Relaxed structures from a DFT study of S on C's site at the Si core of the Lomer edge dislocation in SiC (F-43m)

They can include metastable forms and reference structures, such as a clean host or a free molecule. Learned potentials proposed many of the starting structures, and made any amorphous part.

The defect in the dipole's cell (C279SSi280, charge +2), relaxed in r2SCAN:
560
Lattice="15.3561 -15.482 -1.5404 15.3562 15.482 1.5401 0 0 12.3218" pbc="T T T"
Si 15.297 -13.824 0.001
C 13.909 -12.652 0
C 16.957 -12.725 0
Si 15.742 -9.395 0.001
Si 18.819 -9.436 0.004
Si 12.734 -9.318 0.001
Si 9.728 -9.206 0
C 14.275 -8.263 0.001
C 17.311 -8.303 0.001
C 20.426 -8.345 0.003
C 8.187 -8.192 0
C 11.269 -8.204 0
Si 6.649 -5.163 0.001
Si 9.726 -5.163 0.001
Si 12.738 -5.075 0.001
Si 15.739 -4.994 0.001
Si 18.826 -4.948 0.001
Si 21.968 -4.873 0.001
Si 25.119 -4.874 0.001
C 8.188 -4.172 0
C 5.177 -4.057 0.001
C 11.198 -4.058 0.001
C 14.172 -3.913 0.002
C 17.222 -3.864 0
C 20.344 -3.791 0
C 26.744 -3.792 0
C 23.544 -3.692 0
Si 7.027 -1.046 0
Si 9.348 -1.047 0
Si 4.116 -0.721 0.014
Si 12.26 -0.721 0.014
Si 1.092 -0.598 0.003
Si 15.283 -0.598 0.003
Si 18.372 -0.52 0
Si 28.716 -0.52 0
Si 21.557 -0.364 0
Si 25.531 -0.364 0
C 15.059 -14.908 1.54
Si 14.067 -11.564 1.541
Si 17.114 -11.631 1.542
C 18.755 -10.559 1.541
C 15.661 -10.488 1.54
C 12.675 -10.372 1.54
Si 8.188 -7.183 1.541
Si 11.271 -7.186 1.541
Si 14.286 -7.196 1.541
Si 17.325 -7.191 1.541
Si 20.432 -7.193 1.544
Si 23.544 -7.193 1.545
C 6.641 -6.173 1.541
C 9.734 -6.173 1.541
C 12.778 -6.117 1.541
C 15.79 -6.084 1.541
C 18.868 -6.074 1.541
C 21.988 -6.032 1.541
Si 8.188 -3.174 1.541
Si 5.247 -3.022 1.542
Si 11.128 -3.023 1.542
Si 14.059 -2.836 1.545
Si 17.109 -2.764 1.541
Si 20.263 -2.665 1.541
Si 26.825 -2.666 1.541
Si 23.544 -2.533 1.54
C 6.769 -2.044 1.54
C 9.606 -2.045 1.54
C 15.477 -1.678 1.543
C 18.568 -1.615 1.541
C 28.52 -1.615 1.541
C 21.776 -1.48 1.54
C 25.312 -1.48 1.54
Si 3.019 1.59 1.544
Si 13.356 1.589 1.544
Si 16.434 1.658 1.541
Si 19.447 1.757 1.54
Si 27.641 1.758 1.54
Si 22.256 2.087 1.54
Si 24.831 2.087 1.54
C 4.761 2.658 1.542
C 11.614 2.657 1.542
C 14.774 2.757 1.54
C 17.822 2.83 1.54
C 20.703 3.05 1.54
C 26.384 3.05 1.54
C 23.544 3.324 1.54
Si 12.912 6.045 1.545
Si 15.989 6.087 1.542
Si 18.997 6.164 1.541
Si 22.003 6.276 1.54
C 8.187 7.119 1.544
C 11.304 7.136 1.543
C 14.419 7.178 1.541
C 17.457 7.219 1.541
C 20.462 7.278 1.541
Si 18.993 10.407 1.541
Si 12.905 10.534 1.541
Si 15.992 10.487 1.541
C 14.509 11.617 1.541
C 17.559 11.569 1.542
C 3.913 -1.775 1.55
C 12.462 -1.775 1.55
Si 6.191 1.436 1.55
Si 10.185 1.435 1.55
C 8.186 2.427 1.557
Si 6.61 5.979 1.563
Si 9.765 5.978 1.563
Si 15.304 -13.822 3.081
C 13.912 -12.652 3.08
C 16.963 -12.725 3.08
Si 15.743 -9.396 3.08
Si 18.822 -9.437 3.08
Si 12.735 -9.318 3.08
Si 9.728 -9.206 3.08
C 14.275 -8.263 3.081
C 17.312 -8.304 3.08
C 20.43 -8.349 3.08
C 8.187 -8.192 3.08
C 11.269 -8.205 3.081
Si 6.649 -5.162 3.081
Si 9.726 -5.162 3.081
Si 12.736 -5.074 3.081
Si 15.737 -4.993 3.082
Si 18.824 -4.946 3.081
Si 21.967 -4.872 3.081
Si 25.12 -4.872 3.081
C 8.187 -4.171 3.081
C 5.178 -4.057 3.082
C 11.197 -4.058 3.082
C 14.17 -3.912 3.083
C 17.22 -3.863 3.081
C 20.342 -3.79 3.081
C 26.745 -3.791 3.081
C 23.544 -3.691 3.081
Si 7.037 -1.038 3.081
Si 9.338 -1.038 3.081
Si 4.162 -0.685 3.084
Si 12.213 -0.686 3.084
Si 1.11 -0.59 3.082
Si 15.265 -0.59 3.082
Si 18.365 -0.518 3.081
Si 28.723 -0.518 3.081
Si 21.555 -0.363 3.081
Si 25.533 -0.363 3.08
C 5.892 0.378 3.081
C 10.484 0.377 3.081
C 2.79 0.511 3.081
C 13.585 0.51 3.081
C 16.672 0.574 3.081
C 19.766 0.672 3.081
C 27.321 0.672 3.08
C 22.726 1.07 3.08
C 24.361 1.07 3.08
Si 8.187 3.591 3.109
Si 4.896 3.768 3.087
Si 11.479 3.767 3.087
Si 14.618 3.851 3.082
Si 17.664 3.918 3.081
Si 20.612 4.101 3.081
Si 26.476 4.101 3.08
Si 23.544 4.289 3.08
C 6.593 4.789 3.084
C 9.782 4.789 3.084
C 12.975 4.923 3.081
C 16.071 4.993 3.081
C 19.056 5.11 3.081
C 22.014 5.272 3.08
C 25.073 5.272 3.08
Si 11.299 8.289 3.085
Si 14.406 8.29 3.082
Si 17.445 8.286 3.081
Si 20.46 8.296 3.081
C 9.743 9.45 3.082
C 12.863 9.408 3.082
C 15.941 9.398 3.082
C 18.954 9.365 3.081
Si 17.673 12.646 3.085
Si 14.622 12.718 3.082
C 16.254 13.804 3.083
C 15.059 -14.908 4.621
Si 14.067 -11.564 4.62
Si 17.113 -11.631 4.619
C 18.755 -10.559 4.62
C 15.66 -10.488 4.621
C 12.675 -10.372 4.621
Si 8.188 -7.183 4.621
Si 11.271 -7.186 4.621
Si 14.286 -7.196 4.62
Si 17.325 -7.192 4.62
Si 20.432 -7.193 4.617
Si 23.544 -7.193 4.616
C 6.642 -6.173 4.621
C 9.733 -6.173 4.621
C 12.777 -6.117 4.621
C 15.79 -6.085 4.621
C 18.868 -6.074 4.62
C 21.988 -6.032 4.62
Si 8.188 -3.172 4.621
Si 5.249 -3.018 4.621
Si 11.126 -3.018 4.621
Si 14.05 -2.828 4.621
Si 17.105 -2.762 4.621
Si 20.261 -2.665 4.621
Si 26.826 -2.665 4.621
Si 23.544 -2.533 4.621
C 6.769 -2.043 4.621
C 9.606 -2.044 4.621
C 3.925 -1.762 4.621
C 12.45 -1.762 4.621
C 15.471 -1.675 4.621
C 18.565 -1.614 4.621
C 28.523 -1.614 4.621
C 21.775 -1.48 4.621
C 25.313 -1.48 4.621
Si 6.223 1.437 4.621
Si 10.152 1.437 4.621
Si 3.035 1.595 4.621
Si 13.34 1.595 4.621
Si 16.428 1.66 4.621
Si 19.444 1.758 4.621
Si 27.643 1.758 4.621
Si 22.256 2.087 4.621
Si 24.832 2.087 4.621
C 8.187 2.408 4.621
C 4.775 2.657 4.621
C 11.6 2.656 4.621
C 14.768 2.756 4.621
C 17.819 2.83 4.621
C 20.702 3.05 4.621
C 26.385 3.05 4.621
C 23.544 3.324 4.621
Si 6.617 5.96 4.621
Si 9.757 5.96 4.621
Si 12.909 6.044 4.621
Si 15.988 6.086 4.621
Si 18.997 6.164 4.621
Si 22.003 6.276 4.621
C 8.187 7.115 4.621
C 11.301 7.133 4.621
C 14.419 7.177 4.621
C 17.456 7.219 4.621
C 20.462 7.277 4.621
Si 18.995 10.408 4.622
Si 12.907 10.536 4.621
Si 15.994 10.489 4.622
C 14.511 11.619 4.622
C 17.561 11.57 4.624
Si 8.187 3.591 6.132
Si 15.297 -13.824 6.16
C 13.909 -12.652 6.161
C 16.957 -12.725 6.161
Si 15.742 -9.395 6.16
Si 18.819 -9.436 6.157
Si 12.734 -9.318 6.16
Si 9.728 -9.206 6.161
C 14.274 -8.263 6.161
C 17.312 -8.304 6.16
C 20.426 -8.346 6.158
C 8.187 -8.192 6.161
C 11.269 -8.205 6.161
Si 6.649 -5.162 6.16
Si 9.726 -5.162 6.16
Si 12.737 -5.074 6.16
Si 15.738 -4.994 6.159
Si 18.825 -4.947 6.16
Si 21.968 -4.873 6.16
Si 25.12 -4.873 6.16
C 8.187 -4.171 6.161
C 5.178 -4.057 6.16
C 11.197 -4.058 6.16
C 14.17 -3.913 6.158
C 17.22 -3.864 6.16
C 20.343 -3.791 6.161
C 26.745 -3.791 6.161
C 23.544 -3.692 6.161
Si 7.037 -1.038 6.16
Si 9.338 -1.038 6.16
Si 4.162 -0.685 6.158
Si 12.213 -0.686 6.158
Si 1.11 -0.59 6.16
Si 15.265 -0.59 6.16
Si 18.365 -0.518 6.161
Si 28.723 -0.518 6.161
Si 21.555 -0.363 6.161
Si 25.533 -0.363 6.161
C 5.892 0.377 6.161
C 10.484 0.377 6.161
C 2.79 0.511 6.16
C 13.585 0.51 6.16
C 16.672 0.574 6.161
C 19.766 0.672 6.161
C 27.321 0.672 6.161
C 22.726 1.07 6.161
C 24.361 1.07 6.161
Si 4.896 3.768 6.155
Si 11.479 3.768 6.155
Si 14.618 3.851 6.159
Si 17.664 3.918 6.161
Si 20.612 4.101 6.161
Si 26.476 4.101 6.161
Si 23.544 4.289 6.161
C 6.593 4.789 6.158
C 9.782 4.789 6.158
C 12.975 4.923 6.16
C 16.071 4.993 6.161
C 19.056 5.11 6.161
C 22.014 5.272 6.161
C 25.073 5.272 6.161
Si 11.299 8.289 6.157
Si 14.406 8.29 6.16
Si 17.445 8.286 6.161
Si 20.46 8.296 6.161
C 9.743 9.45 6.16
C 12.864 9.408 6.161
C 15.941 9.397 6.161
C 18.954 9.365 6.161
Si 14.626 12.72 6.161
Si 17.681 12.654 6.161
C 16.26 13.807 6.161
C 15.048 -14.911 7.701
Si 14.064 -11.564 7.701
Si 17.105 -11.631 7.698
C 18.753 -10.556 7.7
C 15.658 -10.486 7.701
C 12.674 -10.371 7.701
Si 8.188 -7.183 7.701
Si 11.271 -7.186 7.701
Si 14.287 -7.196 7.701
Si 17.325 -7.192 7.7
Si 20.434 -7.195 7.7
Si 23.544 -7.192 7.697
C 6.641 -6.173 7.701
C 9.734 -6.173 7.701
C 12.778 -6.117 7.701
C 15.79 -6.085 7.7
C 18.869 -6.076 7.701
C 21.989 -6.034 7.701
Si 8.188 -3.174 7.7
Si 5.247 -3.023 7.699
Si 11.128 -3.023 7.699
Si 14.059 -2.836 7.696
Si 17.109 -2.765 7.7
Si 20.263 -2.666 7.701
Si 26.824 -2.666 7.701
Si 23.544 -2.534 7.701
C 6.769 -2.044 7.702
C 9.606 -2.045 7.702
C 3.913 -1.775 7.691
C 12.462 -1.775 7.691
C 15.477 -1.679 7.699
C 18.568 -1.615 7.701
C 28.519 -1.615 7.701
C 21.776 -1.481 7.701
C 25.311 -1.481 7.701
Si 6.191 1.436 7.691
Si 10.185 1.435 7.691
Si 3.019 1.59 7.698
Si 13.356 1.589 7.697
Si 16.434 1.658 7.701
Si 19.447 1.757 7.701
Si 27.641 1.758 7.701
Si 22.256 2.087 7.701
Si 24.831 2.087 7.701
C 8.186 2.427 7.684
C 4.761 2.658 7.699
C 11.614 2.657 7.699
C 14.774 2.757 7.701
C 17.822 2.83 7.701
C 20.703 3.05 7.701
C 26.384 3.05 7.701
C 23.544 3.324 7.701
Si 6.61 5.979 7.679
Si 9.765 5.978 7.679
Si 12.911 6.045 7.697
Si 15.989 6.087 7.7
Si 18.997 6.164 7.701
Si 22.003 6.276 7.701
C 8.187 7.119 7.697
C 11.304 7.136 7.698
C 14.419 7.178 7.701
C 17.457 7.219 7.701
C 20.462 7.277 7.701
Si 18.995 10.408 7.7
Si 12.906 10.534 7.7
Si 15.993 10.488 7.7
C 14.511 11.618 7.7
C 17.561 11.569 7.698
Si 8.186 3.74 9.05
Si 15.281 -13.827 9.241
C 13.901 -12.65 9.241
C 16.932 -12.721 9.241
Si 15.742 -9.395 9.241
Si 18.821 -9.437 9.241
Si 12.734 -9.318 9.241
Si 9.728 -9.206 9.241
C 20.432 -8.352 9.241
C 14.275 -8.263 9.241
C 17.313 -8.304 9.241
C 8.187 -8.191 9.241
C 11.269 -8.204 9.241
Si 6.649 -5.163 9.241
Si 9.726 -5.163 9.241
Si 12.738 -5.075 9.241
Si 15.739 -4.995 9.24
Si 18.826 -4.948 9.241
Si 21.968 -4.874 9.241
Si 25.119 -4.874 9.241
C 8.188 -4.172 9.241
C 5.176 -4.058 9.241
C 11.199 -4.058 9.241
C 14.172 -3.913 9.239
C 17.222 -3.865 9.241
C 20.344 -3.792 9.241
C 26.744 -3.792 9.241
C 23.544 -3.692 9.241
Si 7.027 -1.046 9.241
Si 9.348 -1.047 9.241
Si 4.116 -0.721 9.227
Si 12.26 -0.722 9.227
Si 1.092 -0.598 9.239
Si 15.283 -0.598 9.239
Si 18.372 -0.52 9.241
Si 28.716 -0.52 9.241
Si 21.557 -0.364 9.241
Si 25.531 -0.364 9.241
C 5.833 0.34 9.219
C 10.543 0.339 9.219
C 2.767 0.501 9.238
C 13.608 0.501 9.238
C 16.683 0.571 9.241
C 19.771 0.672 9.241
C 27.317 0.672 9.241
C 22.727 1.07 9.241
C 24.361 1.07 9.241
Si 4.878 3.766 9.225
Si 11.497 3.765 9.225
Si 14.626 3.851 9.238
Si 17.667 3.918 9.241
Si 20.613 4.101 9.241
Si 26.474 4.102 9.241
Si 23.544 4.289 9.241
C 6.587 4.803 9.232
C 9.787 4.802 9.232
C 12.978 4.925 9.24
C 16.073 4.995 9.241
C 19.058 5.111 9.241
C 22.015 5.272 9.241
C 25.073 5.272 9.241
Si 11.297 8.287 9.24
Si 14.406 8.289 9.241
Si 17.444 8.286 9.241
Si 20.46 8.296 9.241
C 9.742 9.448 9.241
C 12.862 9.406 9.241
C 15.941 9.397 9.241
C 18.953 9.365 9.241
Si 17.672 12.646 9.236
Si 14.622 12.717 9.24
C 16.254 13.803 9.239
C 15.048 -14.911 10.782
Si 14.064 -11.564 10.782
Si 17.105 -11.631 10.785
C 18.753 -10.556 10.782
C 15.658 -10.486 10.782
C 12.674 -10.371 10.782
Si 8.188 -7.183 10.782
Si 11.272 -7.186 10.782
Si 14.287 -7.196 10.782
Si 17.325 -7.192 10.782
Si 20.434 -7.195 10.783
Si 23.544 -7.192 10.785
C 6.641 -6.173 10.782
C 9.734 -6.173 10.782
C 12.778 -6.117 10.782
C 15.791 -6.084 10.782
C 18.869 -6.076 10.781
C 21.989 -6.034 10.782
Si 8.188 -3.177 10.782
Si 5.245 -3.024 10.782
Si 11.131 -3.024 10.782
Si 14.062 -2.839 10.782
Si 17.112 -2.766 10.782
Si 20.264 -2.666 10.782
Si 26.823 -2.667 10.782
Si 23.544 -2.534 10.782
C 6.769 -2.045 10.782
C 9.606 -2.045 10.782
C 3.91 -1.775 10.782
C 12.465 -1.775 10.782
C 15.48 -1.68 10.782
C 18.57 -1.615 10.782
C 28.517 -1.615 10.781
C 21.777 -1.481 10.781
C 25.311 -1.481 10.781
Si 5.874 1.287 10.782
Si 10.504 1.285 10.782
Si 2.956 1.572 10.782
Si 13.419 1.571 10.782
Si 16.45 1.655 10.782
Si 19.452 1.757 10.782
Si 27.636 1.757 10.781
Si 22.257 2.087 10.782
Si 24.83 2.087 10.782
S 8.186 2.289 10.781
C 4.704 2.671 10.782
C 11.671 2.671 10.782
C 14.799 2.761 10.782
C 17.83 2.831 10.782
C 20.706 3.051 10.782
C 26.382 3.051 10.782
C 23.544 3.325 10.782
Si 6.622 5.974 10.782
Si 9.752 5.974 10.782
Si 12.909 6.045 10.782
Si 15.989 6.087 10.782
Si 18.997 6.164 10.782
Si 22.003 6.276 10.782
C 8.187 7.118 10.782
C 11.299 7.129 10.782
C 14.418 7.177 10.782
C 17.456 7.219 10.782
C 20.462 7.278 10.782
Si 18.993 10.407 10.781
Si 12.905 10.534 10.781
Si 15.992 10.487 10.781
C 14.509 11.617 10.781
C 17.559 11.569 10.78
C 5.833 0.34 12.344
C 10.543 0.34 12.344
C 2.767 0.501 12.326
C 13.608 0.501 12.326
C 16.683 0.571 12.322
C 19.771 0.672 12.322
C 27.317 0.672 12.322
C 22.727 1.07 12.322
C 24.361 1.07 12.322
Si 4.878 3.766 12.339
Si 11.497 3.765 12.339
Si 14.626 3.851 12.325
Si 17.667 3.918 12.322
Si 20.613 4.101 12.322
Si 26.475 4.102 12.322
Si 23.544 4.289 12.322
C 6.586 4.803 12.332
C 9.788 4.803 12.331
C 12.978 4.926 12.323
C 16.073 4.995 12.322
C 19.057 5.111 12.322
C 22.015 5.272 12.322
C 25.073 5.273 12.322
Si 11.297 8.287 12.323
Si 14.406 8.29 12.322
Si 17.444 8.286 12.322
Si 20.459 8.296 12.322
C 9.742 9.448 12.322
C 12.862 9.406 12.322
C 15.94 9.397 12.322
C 18.953 9.365 12.322
Si 17.669 12.643 12.322
Si 14.62 12.716 12.322
C 16.251 13.802 12.322
Si 8.187 3.739 12.513
